Simulation summary

Formula & Symmetry & Theory & Hafnium 5d occupation number per atom & Centre of gravity of the occupied Hf 5d states with respect to the Fermi energy [eV] & Titanium 3d occupation number per atom & Centre of gravity of the occupied Ti 3d states with respect to the Fermi energy [eV] & Nickel 3d occupation number per atom & Centre of gravity of the occupied Ni 3d states with respect to the Fermi energy [eV] \\
\hline
monoclinic HfTi2Ni2Pd2As4 & Pm & r2SCAN & 3.1 & -3.28 & 2.9 & -2.39 & 8.9 & -2.44 \\